DFT results

Within PET-MAD-S 1.6 (machine-learned potential), a (001)-oriented monoclinic CdSb₄ surface (space group P2₁/c) (film thickness 13.6 Å) is found to have a surface formation energy of 0.42 J/m².
Within DFT-PBEsol, Pt2Si3 (space group P63/mmc) is found to have a density of states within about 0.2 eV of the Fermi energy of 0.289 states/eV per atom.
Within DFT-PBEsol, the (100) surface of CsMnP (space group P4/nmm) (5.7 Å film) is found to have a surface formation energy of 0.60 J/m².
tetragonal Cs₂PtClF₅ (space group I4mm) was studied in DFT-r2SCAN, where its static dielectric constant κ equals 6.7.
Within WC, galena (PbS) (space group Fm-3m) is found to have a calculated bandgap energy of 0.18 eV. As measured, PbS (Fm-3m) has a band gap of 0.4 eV (bulk).
tetragonal CuAl (space group P4/mmm) was studied in DFT-r2SCAN, where its calculated bandgap energy equals 0.00 eV. In the lab, CuAl (C2/m) shows a band gap of 0 eV (metallic, no gap).
A neutral Y-on-Sc antisite in YScInN3 (space group P3m1) (24-atom cell, from the pure elements) was studied in PET-OMat-S (machine-learned potential), where its formation enthalpy equals 0.30 eV.
a (10-10)-oriented trigonal Sc₂InGaO₆ surface (space group P-3m1) (film thickness 8.7 Å) was studied in MACE-MPA-0 (machine-learned potential), where its surface formation energy equals 0.88 J/m².
Selenium on the carbon site (Se_C) (next to 3 Nb and 3 W) in hexagonal NbWC₂ (space group P-6m2) (1-in-16 replacement) was studied in DFT-r2SCAN, where its a equals 3.137 angstrom, its unit cell dimension c equals 10.78 angstrom, its average bond length at the dopant site (6 nearest neighbors) equals 2.512 angstrom and its atomic volume change ΔΩ/Ω0 equals 4.325 %.
Within DFT (LDA), a sheet of gamma-GaSe (space group R3m) (1 layer) (remark: doubtful: it includes the strain energy of another functional's geometry) is found to have a formation energy from the elements of -0.54 eV atom⁻¹.
A neutral niobium vacancy defect (Vac_Nb) in Nb₂CAs MAX phase (space group P6₃/mmc) (pure-element reservoirs, 32-atom supercell) was studied in rVV10 (remark: doubtful: it includes the strain energy of another functional's geometry), where its formation enthalpy equals 2.60 eV.
Within PET-OMat-S (machine-learned potential), nitrogen on the sulfur site (N_S) (next to 2 Nb and 1 Ti) in orthorhombic TiNbS₄ (space group Cmmm) (1-in-16 replacement) is found to have a ΔE_sub of 0.71 eV.
Within DFT-PBEsol, trigonal FeCo₂Si₆ (space group P-3m1) is found to have a formation energy from the elements of -0.52 eV atom⁻¹.
cubic NaH (space group Fm-3m) was studied in DFT-PBEsol, where its calculated largest gap near EF equals 3.605 eV and its calculated energy gap between occupied and unoccupied states equals 3.605 eV.
The (100) surface of ZnSiO3 (space group C2/m) (5.9 Å film) was studied in DFT-PBEsol, where its mean NN distance equals 1.809 angstrom, its film thickness measured between the outermost atomic centers equals 4.063 angstrom and its minimum atomic pair distance r_min equals 1.712 angstrom.
Within SevenNet-0 (machine-learned potential), a (010)-oriented surface of diaspore (HAlO₂) (film thickness 5.7 Å) is found to have a surface formation energy of 1.34 J/m². When HAlO2 (boehmite, Cmcm) is measured, the mean surface energy is 0.5 J/m².